Simulation summary

DFT-HSE06 gives a Si dangling bond (backed by two Si and one Ge, a model of the Pb1 centre) near the interface of SiO2 on Si0.75Ge0.25(001) strained to Si (1.0 Å into the Si0.75Ge0.25 from interface 1, total charge -1, reaction: Si-H → bare Si + H in a nearby bond) (remark: one path at one site in one model; this method missed its lab check) an energy of the transition state relative to the neutral passivated site alone and an electron at the conduction edge of Si0.75Ge0.25 of 2.87 eV.